Formula & Symmetry & Functional & Remark & Excess enthalpy over a mechanical mixture of P-31m HfZr2S6 and P-31m HfMo2S6 [meV atom⁻¹] \\
\hline
HfZrMoS6 & P312 & LDA & doubtful: it includes the strain energy of another functional's geometry & 55.99 \\